DFT results

Formula	Case	Method	Remark	Initial-state Zn 1s binding-energy shift (relative to its element's mean in the defect-free film) [eV]	Initial-state Zn 1s binding-energy shift (relative to the same atom without the defect) [eV]
amorphous 2:1:2 indium-gallium-zinc oxide	Zn atom (bonded to 4 O; 2.74 Å from the defect) at interstitial H (charge -1; as H on metal; nearest metals In at 1.8 Å, In at 2.0 Å, Zn at 2.4 Å, Zn at 2.7 Å and In at 3.2 Å)	r²SCAN	not checked against measurements; a learned potential made the glass; usually not the lowest form at this charge; without the cell's charged background, about 0.2 eV higher per unit of positive charge; with the core hole its sign may differ	-0.07	-0.20
amorphous 3:2:1 indium-gallium-zinc oxide	Zn atom (bonded to 3 O; to 4 O without the defect; 1.86 Å from the defect) at an O vacancy (charge 0; the missing O was bonded to 1 In, 1 Ga and 2 Zn; nearest metals In at 1.7 Å, Zn at 1.9 Å, Zn at 2.2 Å, Ga at 2.6 Å and In at 3.6 Å)	r²SCAN	not checked against measurements; a learned potential made the glass; includes a lasting rearrangement of the glass; with the core hole its sign may differ	0.66	0.54
amorphous 1:1:2 indium-gallium-zinc oxide	Zn atom (bonded to 4 O; to 5 O without the defect; 2.43 Å from the defect) at an O vacancy (charge +2; the missing O was bonded to 1 Ga and 3 Zn; nearest metals Zn at 1.7 Å, Zn at 2.4 Å, Ga at 2.4 Å, Zn at 3.0 Å and Ga at 3.3 Å)	r²SCAN	not checked against measurements; a learned potential made the glass; includes a lasting rearrangement of the glass; without the cell's charged background, about 0.2 eV higher per unit of positive charge; with the core hole its sign may differ	0.33	-0.08
amorphous gallium zinc oxide with an atomic Ga:Zn ratio of 5:1	Zn atom (bonded to 6 O; to 5 O without the defect; 3.52 Å from the defect) at interstitial H (charge -1; as a hydroxyl; nearest metals Ga at 2.3 Å, Ga at 2.6 Å, Ga at 2.7 Å, Zn at 3.0 Å and Ga at 3.2 Å)	r²SCAN	not checked against measurements; a learned potential made the glass; metals trap two of the electrons; includes a lasting rearrangement of the glass; without the cell's charged background, about 0.2 eV higher per unit of positive charge; with the core hole its sign may differ	-0.31	-0.22
amorphous indium zinc oxide with an atomic In:Zn ratio of 1:2	Zn atom (bonded to 5 O; 3.86 Å from the defect) at interstitial H (charge -1; as H on metal; nearest metals Zn at 1.6 Å, In at 1.9 Å, Zn at 2.1 Å, Zn at 2.6 Å and Zn at 3.2 Å)	r²SCAN	not checked against measurements; a learned potential made the glass; usually not the lowest form at this charge; without the cell's charged background, about 0.2 eV higher per unit of positive charge; with the core hole its sign may differ	-0.04	0.02
amorphous indium zinc oxide with an atomic In:Zn ratio of 1:5	Zn atom (bonded to 4 O; 2.84 Å from the defect) at interstitial H (charge -1; as a hydroxyl; nearest metals Zn at 2.4 Å, Zn at 2.5 Å, Zn at 2.7 Å, Zn at 2.8 Å and Zn at 2.8 Å)	r²SCAN	not checked against measurements; a learned potential made the glass; it may ionize in a larger cell; metals trap two of the electrons, and in HSE06 such forms are almost never as stable as charge +1; without the cell's charged background, about 0.2 eV higher per unit of positive charge; with the core hole its sign may differ	-0.31	-0.19
amorphous gallium zinc oxide with an atomic Ga:Zn ratio of 1:5	Zn atom (bonded to 4 O; 3.60 Å from the defect) at an O vacancy holding one H (charge +1; as H on metal; the missing O was bonded to 1 Ga and 2 Zn; nearest metals Zn at 1.7 Å, Zn at 1.8 Å, Ga at 2.9 Å, Zn at 3.0 Å and Zn at 3.5 Å)	r²SCAN	not checked against measurements; a learned potential made the glass; without the cell's charged background, about 0.2 eV higher per unit of positive charge; with the core hole its sign may differ	-0.31	-0.04
amorphous gallium zinc oxide with an atomic Ga:Zn ratio of 1:1	Zn atom (bonded to 4 O; 3.87 Å from the defect) at an O vacancy holding one H (charge -1; as H on metal; the missing O was bonded to 1 Ga and 3 Zn; nearest metals Zn at 1.7 Å, Ga at 1.7 Å, Zn at 1.8 Å, Zn at 2.1 Å and Zn at 3.7 Å)	r²SCAN	not checked against measurements; a learned potential made the glass; it may ionize in a larger cell; metals trap two of the electrons; without the cell's charged background, about 0.2 eV higher per unit of positive charge; with the core hole its sign may differ	-0.01	-0.02
amorphous indium zinc oxide with an atomic In:Zn ratio of 1:3	Zn atom (bonded to 4 O; 3.50 Å from the defect) at an O vacancy holding one H (charge +1; as H on metal; the missing O was bonded to 4 Zn; nearest metals Zn at 1.9 Å, Zn at 2.0 Å, Zn at 2.0 Å, Zn at 3.0 Å and Zn at 3.5 Å)	r²SCAN	not checked against measurements; a learned potential made the glass; without the cell's charged background, about 0.2 eV higher per unit of positive charge; with the core hole its sign may differ	0.04	0.17
amorphous 2:1:3 indium-gallium-zinc oxide	Zn atom (bonded to 4 O; 3.73 Å from the defect) at an O vacancy (charge 0; the missing O was bonded to 1 In and 2 Zn; nearest metals Zn at 1.2 Å, In at 1.8 Å, Zn at 2.5 Å, Zn at 3.3 Å and Zn at 3.3 Å)	r²SCAN	not checked against measurements; a learned potential made the glass; with the core hole its sign may differ	-0.28	-0.17
amorphous gallium zinc oxide with an atomic Ga:Zn ratio of 1:2	Zn atom (bonded to 4 O; 3.46 Å from the defect) at an O vacancy (charge +2; the missing O was bonded to 1 Ga and 2 Zn; nearest metals Zn at 1.8 Å, Ga at 1.9 Å, Zn at 2.2 Å, Ga at 3.1 Å and Zn at 3.4 Å)	r²SCAN	not checked against measurements; a learned potential made the glass; includes a lasting rearrangement of the glass; without the cell's charged background, about 0.2 eV higher per unit of positive charge; with the core hole its sign may differ	-0.17	-0.15
amorphous 1:3:6 indium-gallium-zinc oxide	Zn atom (neighbours O at 1.93, 1.99 and 2.00 Å; H at 1.65 Å; nearest metal Zn at 2.84 Å; 1.65 Å from the defect) at an O vacancy holding one H (charge -1; as H on metal; the missing O was bonded to 1 In, 1 Ga and 2 Zn; nearest metals Zn at 1.9 Å, Zn at 2.0 Å, Ga at 2.0 Å, In at 2.2 Å and Zn at 2.8 Å)	r²SCAN	not checked against measurements; a learned potential made the glass; it may ionize in a larger cell; metals trap two of the electrons, and in HSE06 such forms are almost never as stable as charge +1; without the cell's charged background, about 0.2 eV higher per unit of positive charge; with the core hole its sign may differ	0.61	0.66
amorphous 5:1:6 indium-gallium-zinc oxide	Zn atom (bonded to 4 O; 3.40 Å from the defect) at interstitial H (charge +1; as a hydroxyl; nearest metals In at 2.4 Å, Zn at 2.5 Å, In at 2.6 Å, In at 2.7 Å and In at 3.0 Å)	r²SCAN	not checked against measurements; a learned potential made the glass; without the cell's charged background, about 0.2 eV higher per unit of positive charge; with the core hole its sign may differ	-0.12	0.07
amorphous 1:1:4 indium-gallium-zinc oxide	Zn atom (bonded to 4 O; 3.58 Å from the defect) at an O vacancy (charge 0; the missing O was bonded to 1 In and 3 Zn; nearest metals Zn at 1.5 Å, Zn at 1.6 Å, Zn at 1.6 Å, In at 2.4 Å and Zn at 3.6 Å)	r²SCAN	not checked against measurements; a learned potential made the glass; with the core hole its sign may differ	0.27	-0.07
amorphous In-Zn oxide (In:Zn = 2:1)	Zn atom (bonded to 4 O; 3.75 Å from the defect) at an O vacancy holding two H (charge 0; as two H on metals; the missing O was bonded to 4 In; nearest metals In at 2.1 Å, In at 2.3 Å, In at 2.4 Å, In at 2.8 Å and Zn at 3.7 Å)	r²SCAN	not checked against measurements; a learned potential made the glass; with the core hole its sign may differ	-0.35	-0.16